compound  symmetry  case  functional  result
cubic NiGeTe(221)  P213, no. 198  NM calculation  r2SCAN  surface energy 0.68 J/m²
tetragonal Y3Ir4Pb2(001)  I4/mmm, no. 139  -  r2SCAN  work function 4.02 eV